Calculated properties

r²SCAN+rVV10 gives the band of the umbrella of CH3 bonded to Ga (2 modes per cell) at the reacting site after the step GaMe3 → GaMe2* + Me* on clean Ru(0001) surface (1.0 nm² cell) (remark: such values missed their lab check in r2SCAN+rVV10; the product may have lower forms) a harmonic vibrational frequency (intensity-weighted average) of 1169 cm⁻¹ and a harmonic wavenumber after deuteration (H → D) of 901 cm⁻¹. GGA-PBEsol predicts that the band of the bend of OH bonded to two Al and Hf (the higher in wavenumber of 2 such; one mode per cell) at the reacting site after the step O-H* + O-Hf(OH)3* → (O)2Hf(OH)2* + H2O (earlier: HfCl4 binds at O-H and loses Cl as HCl, then H2O replaces the grafted group's Cl with OH, releasing HCl (three times)) on hydroxylated α-Al2O3(0001) (15.3 bridging OH/nm²) (1.4 nm² cell) (remark: such values missed their lab check in r2SCAN+rVV10; the product may have lower forms) has a harmonic vibrational wavenumber ν̃ of 1033 cm⁻¹.